First-principles data

With r2SCAN+rVV10//rev-vdW-DF2, we obtain for an adlayer of chd on Ir(100) (1.86 nm² cell, chd: 1,3-cyclohexadiene) (remark: not checked against measurements) an adsorption energy per adsorbate averaged over the adlayer, 0.5 per square nanometre, negative if bound of -3.42 eV, an adsorption energy per adsorbate averaged over the adlayer, 1.1 per square nanometre, negative if bound of -3.39 eV, an adsorption energy per adsorbate averaged over the adlayer, 1.6 per square nanometre, negative if bound of -3.36 eV, an adsorption energy per adsorbate averaged over the adlayer, 2.1 per square nanometre, negative if bound of -3.34 eV and an adsorption energy per adsorbate averaged over the adlayer, 2.7 per square nanometre, negative if bound of -3.25 eV.